Calculated properties

O vacancy in the vicinity of the a-SiO2/a-ZrO2 interface, 4.1 Å into the amorphous SiO2 from interface 2, at a site bonded to 2 Si
functional: r2SCAN meta-GGA
remark: one site in one model; shallow levels aren't counted
equilibrium charge state for EF = E_VBM of a-ZrO2: 2 e
thermodynamically stable charge state for EF at the a-ZrO2 CBM: 0.00 e